Calculated properties

1. Ir3RuNi2Ba3As6 (space group F222, no. 22): r2SCAN meta-GGA crystal density 8.691 g/cm³, mean distance to the closest neighbouring atom 2.608 Å, lattice constant a 5.813 Å, unit cell dimension b 12.82 Å, c-axis lattice parameter 16.98 Å, average distance from Ru to its 4 nearest neighbors 2.437 Å